amorphous oxide of In and Zn in the atomic ratio 2:1, O atom (bonded to 4 In; 3.63 Å from the defect) at interstitial H (charge +1; as a hydroxyl; nearest metals Zn at 2.4 Å, In at 2.6 Å, Zn at 2.8 Å, In at 2.9 Å and In at 2.9 Å) by HSE06 on r²SCAN geometries (remark: such values missed their lab check; a learned potential made the glass) → ¹⁷O quadrupolar coupling constant C_Q -2.86 MHz